cubic BiMg₆NSb (space group F-43m), +2% biaxial strain parallel to (001)
functional: PET-OMat-S (machine-learned potential)
strain-induced change in total energy: 1.874 meV atom⁻¹
mean in-plane stress σ∥ (positive = tensile): 0.741 GPa

orthorhombic Hf₄N₈SnZr (space group Amm2), uniaxial ε_[010] = +2.4%, ε⊥ = 0
functional: SevenNet-l3i5 (machine-learned potential)
strain-induced change in total energy: 10.08 meV atom⁻¹
uniaxial stress (tension positive): 10.74 GPa

tetragonal ordered PbSe₀.₅S₀.₅ (space group P4/mmm), strained +4.5% in shear between [001] and [110]
functional: LDA
strain-induced change in total energy: 3.436 meV atom⁻¹
τ: 0.948 GPa

W2Mo2CrC5 (space group Amm2), -3% biaxial strain in the (001) plane
functional: r2SCAN
remark: doubtful
strain-induced change in total energy: 50.36 meV atom⁻¹

tetragonal PbSnTe₂ (space group P4/mmm), -2.25% (001) biaxial strain, out-of-plane dimension fixed
functional: MS-PBEl
strain-induced change in total energy: 13.77 meV atom⁻¹
mean in-plane stress σ∥ (positive = tensile): -3.170 GPa

hexagonal Bi₂In (space group P6/mmm), -0.8% [1-100] uniaxial strain
functional: PET-OMAD-S (machine-learned potential)
strain-induced change in total energy: 0.079 meV atom⁻¹
uniaxial stress (tension positive): -0.115 GPa

anti-CdCl2-type Cs₂O, +3% (0001) biaxial strain, out-of-plane dimension fixed
functional: PBEsol
strain-induced change in total energy: 4.699 meV atom⁻¹
mean in-plane stress σ∥ (positive = tensile): 0.782 GPa

Al₂O₄Zn spinel (space group Fd-3m), strained +1.5% in shear between [001] and [110]
functional: MACE-MPA-0 (machine-learned potential)
strain-induced change in total energy: 0.905 meV atom⁻¹
τ: 1.980 GPa

MgInSnSb (space group P4mm), -1.5% uniaxial strain along [001]
functional: PET-MAD-S 1.6 (machine-learned potential)
strain-induced change in total energy: 0.842 meV atom⁻¹
uniaxial stress (tension positive): -0.530 GPa

tetragonal AgIn₂MnTe₄ (space group I-42m), +3% (001) biaxial strain, out-of-plane dimension fixed
functional: PET-OMat-S (machine-learned potential)
strain-induced change in total energy: 12.78 meV atom⁻¹
mean in-plane stress σ∥ (positive = tensile): 1.805 GPa

orthorhombic Hf₃OPb (space group Cmcm), -2% biaxial strain parallel to (010)
functional: r2SCAN
remark: doubtful
strain-induced change in total energy: 8.800 meV atom⁻¹

triclinic AlAs₄BGa₆N₄ (space group P1), +3% biaxial strain parallel to (001)
functional: vdW-DF2
remark: doubtful: this method may have relaxed the cell to another structure than the given one
strain-induced change in total energy: 13.00 meV atom⁻¹
mean in-plane stress σ∥ (positive = tensile): 2.172 GPa